Computed values

1. a Si dangling bond (backed by two Si and one Ge) with added H near the interface of SiO2 on Si0.5Ge0.5(001) strained to Si, 0.8 Å into the Si0.5Ge0.5 from interface 2: r²SCAN (remark: one site in one model; shallow levels aren't counted; a lower structure may be missing) stable charge from the valence band maximum to the conduction band minimum of Si0.5Ge0.5 0.00 e